Calculated properties

tetragonal InBF4 [I-42m, no. 121], start: r²SCAN
functional: GW (G₀W₀@r2SCAN)
theoretical energy gap: 7.7 eV

Ta3V2Ru5 [P2/m]
functional: GGA-PBE
net magnetization: 0.0 Bohr magnetons per atom

monoclinic Co2Mn2OS3 [C2, no. 5]
functional: r²SCAN
net magnetization: 0.5 Bohr magnetons per atom

cubic ThIn [Fd-3m, no. 227]
functional: GGA-PBEsol
net magnetization: 0.0 Bohr magnetons per atom

ScAgGe [F-43m]
functional: r2SCAN+rVV10
elastic shear modulus: 37 GPa
modulus of elasticity: 99 GPa

orthorhombic EuPtSb [Pnma, no. 62]
functional: r²SCAN
E_f: -1.1 eV per atom

CsNiO2 [C2/c]
functional: r2SCAN+U
density: 4.20 g/cm3
E_hull (compound itself excluded from the hull): 10 meV/atom

rhombohedral NaErSe2 [R-3m, no. 166]
functional: r2SCAN+rVV10
remark: 4f moments left out
net magnetization: 0.0 Bohr magnetons per atom

trigonal LiMg2PS [P3m1, no. 156]
functional: r²SCAN
density: 2.18 g/cm3
E_hull (compound itself excluded from the hull): 64 meV/atom

tetragonal MnGaAl [P4/nmm, no. 129]
functional: r²SCAN
E_f: -0.2 eV per atom

PbLa2NiO6 [P21/c]
functional: r²SCAN
net magnetization: 0.0 Bohr magnetons per atom

monoclinic Co(OH)2 [C2/m, no. 12]
functional: r2SCAN+U
largest atom-resolved magnetic moment: 2.64 μ_B
spontaneous magnetization: 0.00 T
energetic preference for ferromagnetism over the lowest-lying alternative ordering: -0.8 meV per magnetic atom

cubic Li6NiCl8 [Fm-3m, no. 225]
functional: r2SCAN+rVV10
bulk modulus B0: 34 GPa

orthorhombic ordered Ba0.5Sr0.5MnP2 [Amm2, no. 38]
functional: r²SCAN
density: 4.17 g/cm3
atomization energy per atom: 3.95 eV per atom

cubic Laves phase TaBe2
functional: r²SCAN
net magnetization: 0.0 Bohr magnetons per atom

S2O2Cl5 [R3]
functional: r2SCAN+D4
E_f: -0.5 eV per atom

orthorhombic AgIBr [Cmce, no. 64]
functional: r2SCAN+rVV10
net magnetization: 0.0 Bohr magnetons per atom

orthorhombic Rb2MgO2 [Ibam, no. 72]
functional: r2SCAN+rVV10
net magnetization: 0.0 Bohr magnetons per atom

orthorhombic Mn2B
functional: GGA-PBE
elastic shear modulus: 177 GPa
modulus of elasticity: 433 GPa

rhombohedral SrSiF6 [R-3m, no. 166]
functional: PBE0
net magnetization: 0.0 Bohr magnetons per atom

hexagonal Nb3Mn3Ge2As [P-62m, no. 189]
functional: GGA-PBE
E_f: -0.4 eV per atom

Li2BaOs2O7 [I4/mmm]
functional: r2SCAN linear response
spin-wave bandwidth (linear response): 253 meV
Curie-Weiss temperature from linear response: -847 K
magnon velocity from linear response: 104.4 km/s

hexagonal UAlSi [P6/mmm, no. 191]
functional: r²SCAN
density: 7.95 g/cm3
E_hull (compound itself excluded from the hull): 80 meV/atom
atomization energy per atom: 4.85 eV per atom
DOS at EF: 0.54 per eV per atom

hexagonal TiV2B4C [P6_3/mmc, no. 194]
functional: r²SCAN
cell volume per atom: 8 A^3/atom

KSnBr3 [R3c]
functional: r2SCAN+rVV10
E_f: -1.3 eV per atom

YNiCuSi2 [I-4m2]
functional: r²SCAN
bulk modulus B0: 137 GPa

VBrOF6 [P-1]
functional: r2SCAN+D4
net magnetization: 0.0 Bohr magnetons per atom

rhombohedral Li4SrBi2 [R-3m, no. 166]
functional: GGA-PBE
net magnetization: 0.0 Bohr magnetons per atom

orthorhombic LaPtIn2 [Cmcm, no. 63]
functional: r²SCAN
cell volume per atom: 25 A^3/atom

hexagonal Zr3C2N [P6_3/mmc, no. 194]
functional: r²SCAN
density: 6.66 g/cm3
E_hull (compound itself excluded from the hull): 115 meV/atom
atomization energy per atom: 7.43 eV per atom
DOS at EF: 0.19 per eV per atom

orthorhombic Tb2MnSbO7 [Imma, no. 74]
functional: r2SCAN+U+rVV10
cell volume per atom: 12 A^3/atom

monoclinic K2CaPbO4 [C2/m, no. 12]
functional: r²SCAN
energy cost of O2 loss: 2.95 eV per molecule
weight fraction released as O2 in the first step: 4.1 %